Calculated properties

Within DFT-r2SCAN, a (110) film of CdSnSb2 (thickness ≈ 14 Å, P substituted for the outermost Sb) is found to have an EA of 4.42 eV. A sheet of IrSnS4 [P2/m] (layer count 2) was studied in r2SCAN+rVV10, where its EA equals 5.35 eV. Within DFT-r2SCAN, the (100) face of LiBaGaP2 [C2/m] (slab thickness = 10.8 Å) is found to have an EA of 2.53 eV. Within DFT-PBEsol, the (11-20) surface of MgGeSb2 [P3m1] (4.4 Å film) is found to have an EA of 4.28 eV. Within DFT-HSE06, the (010) face of Ba2AgCu [P21/m] (slab thickness = 4.6 Å) (remark: doubtful) is found to have an EA of 2.20 eV. The (100) face of Fr2Na3Br5 [C2/m] (slab thickness = 13.2 Å) was studied in r2SCAN+rVV10, where its EA equals 1.48 eV. Within DFT-r2SCAN, the (010) face of PbSnSSe [Cm] (slab thickness = 6.3 Å) is found to have an EA of 4.11 eV. Within optB86b-vdW, a sheet of germanium(II) telluride [P3m1] (layer count 2) (remark: doubtful) is found to have an EA of 4.24 eV. In the lab, GeTe (R3m) shows an electron affinity of 4.2 eV (2e+20 carriers per cm³, from Al-Al2O3-GeTe junction, tunnelling). The (110) face of Ca2CdAsBi [Cmc21] (slab thickness = 8.6 Å) was studied in r2SCAN+D3(BJ)-ATM, where its EA equals 2.53 eV. A sheet of lutetium oxide bromide [R-3m] (layer count 2) was studied in HSE06+D3, where its EA equals 2.83 eV. The (100) face of Mg3MnO4 [I4/mmm] (slab thickness = 10.6 Å) was studied in DFT-HSE06 (remark: not the ground state), where its EA equals 1.50 eV. Within r2SCAN+D3(BJ), the (100) face of ordered Cd0.6Hg0.4Te [Imm2] (slab thickness = 9.2 Å) is found to have an EA of 3.98 eV.